{"formula": "ScCu3In2O6", "sg": "C2/m", "xc": "DFT (r2SCAN)", "theoretical E_g (direct) [eV]": 1.395}